DFT results

With r²SCAN+rVV10, we obtain for V2Se3S [P-6m2] a bulk elastic modulus of 44 GPa.

With r²SCAN, we obtain for Co3Rh [Pmm2] a magnetic moment per atom of 1.65 μB per atom.

With HSE06, we obtain for UO2(C2O4)·3H2O [P21/c, monoclinic] a calculated minimum direct band gap of 4.33 eV, a calculated E_g^SOC of 4.08 eV and a calculated minimum direct band gap with spin-orbit coupling of 4.08 eV.

With r²SCAN+U, we obtain for MnTiSb2O8 [Cmmm, orthorhombic] a mean atoms-in-molecules (AIM) basin volume for Mn of 9.4 Å³, a mean atoms-in-molecules (AIM) basin volume for Ti of 6.9 Å³, a mean atoms-in-molecules (AIM) basin volume for Sb of 9.2 Å³ and a mean atoms-in-molecules (AIM) basin volume for O of 12.9 Å³.

Calculations on TiVGe [I4/mmm] with r²SCAN yield a Ge 4p orbital occupancy per atom of 3.2 and an occupied Ge 4p band center relative to the Fermi level of -3.19 eV.

With r²SCAN + SOC, we obtain for KAsIF3 [P-1, triclinic] an electronic band gap at the r2SCAN+SOC level of 3.68 eV.

With r²SCAN, we obtain for KYHP3O10 [P-1, triclinic] a m_e* of 0.55 m₀.

With r²SCAN+rVV10, we obtain for CsTlRhCl6 [P312, trigonal] an energy above the ground-state hull of 120 meV per atom, an E_coh of 3.09 eV atom⁻¹, a density of 3.61 g/cm³ and an E_form (SOC) of -1.206 eV atom⁻¹.